Calculated properties

nitratine (sodium nitrate) by LDA -> effective mass of electrons 2.40 m_e
Ga3Se2S (space group Cm) by LDA -> effective mass of electrons 0.12 m_e
Ga3AlSb4 (space group P3m1) by r²SCAN -> effective mass of electrons 0.05 m_e
SnSi5C6 (space group Pm), +1.5% biaxial strain in the (001) plane by GGA-PBEsol -> effective mass of electrons 0.30 m_e
PbSrZr2O6 (space group No. 65) by r²SCAN (remark: doubtful) -> effective mass of electrons 0.64 m_e
InGaS2, sheet, on the lattice of InGaSe2 by WC -> effective mass of electrons 0.20 m_e
CdZnSe2 (space group No. 115), +3% biaxial strain in the (001) plane, other dimensions held by GGA-PBEsol -> effective mass of electrons 0.06 m_e
tetragonal strontium bismuth tantalate, at 4 GPa by AM05 -> effective mass of electrons 0.40 m_e
InAl3N4 (space group No. 156) by r²SCAN+D3(BJ)-ATM -> effective mass of electrons 0.30 m_e
Zn2SeTe (space group No. 6), -2.25% biaxial strain in the (001) plane by GGA-PBE -> effective mass of electrons 0.10 m_e
PbSrHf2O6 (space group No. 25) by r²SCAN (remark: doubtful) -> effective mass of electrons 1.01 m_e
Ta3VO10 (space group P4mm) by PBE+U -> effective mass of electrons 0.39 m_e
GeSi7 (space group No. 38), +1% biaxial strain in the (100) plane, other dimensions held by rSCAN -> effective mass of electrons 0.32 m_e
Na2PdC2 (space group No. 164) by WC -> effective mass of electrons 0.22 m_e
LiAgS (space group No. 216) by GGA-PBEsol -> effective mass of electrons 0.10 m_e
HgBe3S2Se2 (space group No. 25) by LDA (VWN) -> effective mass of electrons 0.23 m_e
InAl2P3 (space group No. 156), at 8 GPa by GGA-PBE -> effective mass of electrons 0.34 m_e
In2SiGeO7 (space group No. 8) by GGA-PBEsol -> effective mass of electrons 0.29 m_e
MgZn4O5 (space group I-4m2), -4.5% biaxial strain in the (100) plane, other dimensions held by GGA-PBE -> effective mass of electrons 0.21 m_e
YLuO3 (space group No. 167) by GGA-PBEsol -> effective mass of electrons 0.46 m_e
LaAsSe3 (space group P21/m) by GGA-PBE -> effective mass of electrons 0.42 m_e
HfZrTi2O8 (space group Pmm2), +3% shear strain between [001] and [010] by GGA-PBEsol -> effective mass of electrons 0.73 m_e
ScPb2NbO6 (space group No. 25) by r²SCAN (remark: doubtful) -> effective mass of electrons 0.97 m_e
Pb2ZrHfO6 (space group No. 225), on the lattice of Pb2ZrTiO6 by GGA-PBEsol -> effective mass of electrons 0.25 m_e
Pb2ZrSnO6 (space group No. 160) by mBJ -> effective mass of electrons 0.41 m_e
La2ScAlO6 (space group No. 87), +3% biaxial strain in the (001) plane by PW91 -> effective mass of electrons 0.86 m_e
ScGaAlN3 (space group No. 107), -3% biaxial strain in the (001) plane by MS2 (remark: doubtful) -> effective mass of electrons 0.26 m_e
SnSi2GeO8 (space group No. 5) by GGA-PBEsol -> effective mass of electrons 0.58 m_e
SrGe6N8 (space group Imm2) by GGA-PBEsol -> effective mass of electrons 0.89 m_e
Hf3TiO8 (space group No. 115), on the lattice of Hf3ZrO8 by r²SCAN -> effective mass of electrons 1.42 m_e
disilicon dinitride oxide (Si2N2O) (space group No. 44) by GGA-PBE -> effective mass of electrons 0.48 m_e
K2Ca2AsBi (space group P4mm) by LDA -> effective mass of electrons 0.21 m_e